Simulation summary

With HISS, we obtain for WMo₂S₃Te₃ in No. 8 a calculated smallest direct gap of 1.377 eV and a hole mass (harmonic mean over directions) of 0.777 m_e.